Computed values

crystal  space group  theory  V/N [Å3/atom]
hexagonal Fe₆V₆NbC₈  P6/m  DFT-PBE  9.5